Calculated properties

| Crystal | Space group | Functional | Result |
|---|---|---|---|
| Cs1 F6 Na1 Rb1 Tl1 | #216 | r2SCAN | volume 17.6 Å³/atom |
| As2 O7 Zn2 | #14 | r2SCAN | electronic permittivity by r2SCAN 3.44 |